First-principles data

Crystal  System  Theory  Remark  Result
bond-breaking attack by aqueous HF, with H3O⁺ present, on the Zr–O bond of the Zr-silicate model cluster ZrF3–OSi(OH)3  1 M preassembled etchant plus 3 more explicit water molecules, initial binding of the incoming ligand at the metal, not the lowest channel identified  r2SCAN-D4/SMD//B3LYP-D4  this method missed its lab check; the metal has fewer neighbors than in many solids, so may react far more easily than its film; the metal may hold too few waters; ωB97M-V's barriers on metals are below measured ones; forms with a further bridge, which can be much lower, were left out  ΔG‡ at 25 °C (maximum rise in G from the reactants or any prior minimum) 35.2 kJ mol⁻¹
Sn–O bond cleavage in Sn(OH)3-OSn(OH)3 (SnO2 cluster model) by acetic acid in aqueous solution  1 M etchant, 3 more waters treated explicitly, bond from the metal to the incoming group forms first  ωB97M-V/SMD//B3LYP-D4  this method missed its lab check; the metal has fewer neighbors than in many solids, so may react far more easily than its film; the metal may hold too few waters; ωB97M-V's barriers on metals are below measured ones; forms with a further bridge, which can be much lower, were left out  ΔG‡ at 25 °C (maximum rise in G from the reactants or any prior on- or off-path minimum) 47.9 kJ mol⁻¹